{"formula": "β-Si3N4(0001) with surface densities of 6.0 nm⁻² for NH2 and 6.0 nm⁻² for NH", "case": "band of the N-H stretch of weakly hydrogen-bonded NH bonded to two Si (2 modes per cell) at the reacting site before the step N-H* + MoCl5 → N-MoCl4* + HCl, 1.5 nm² cell", "xc": "r²SCAN+rVV10", "remark": "such values missed their lab check in r2SCAN+rVV10", "intensity-weighted centroid of the harmonic frequencies [cm⁻¹]": 3394, "ν̃_harm with H replaced by ²H [cm⁻¹]": 2479}